crystal  space group  system  functional  calculated band gap [eV]  expt.
ordered Sc0.5In0.5N(11-20) slab  P3m1  7.1 Å film  HSE06  2.3  -
HfSiO4  I41/amd  (110) surface, 7.0 Å film  HSE06@PBE  5.9  bulk HfSiO4 (amorphous): band gap 6.0 eV